First-principles data

t-phase HfO2 (P42/nmc) with 6.25% Ni (cation-site basis) and 3.12% compensating O vacancies (O-site basis), stress-free, Hf30Ni2O62 SQS supercell, one configuration by r²SCAN+rVV10 (remark: the tetragonal cell is distorted, and is tetragonal only on average) -> mean Bader net atomic charge on nickel 1.31 e, mean Bader net atomic charge on hafnium 2.73 e, mean Bader net atomic charge on oxygen -1.36 e
monoclinic (P21/c) HfO2 with Ni on 3.12% of the cation sites and compensating vacancies on 1.56% of the O sites, stress-free, one quasi-random Hf31NiO63 cell by r²SCAN+rVV10 -> mean Bader net atomic charge on nickel 1.30 e, mean Bader net atomic charge on hafnium 2.72 e, mean Bader net atomic charge on oxygen -1.36 e
Ni2Al3 [P-3m1] by r2SCAN -> ⟨q_Bader⟩ (Ni) -2.64 e, ⟨q_Bader⟩ (Al) 1.76 e
antipolar orthorhombic (Pbca) ZrO2 with Ni on 9.38% of the cation sites and compensating vacancies on 4.69% of the O sites, stress-free, one quasi-random Zr29Ni3O61 cell by r²SCAN+rVV10 -> mean Bader net atomic charge on nickel 1.31 e, mean Bader net atomic charge on zirconium 2.68 e, mean Bader net atomic charge on oxygen -1.34 e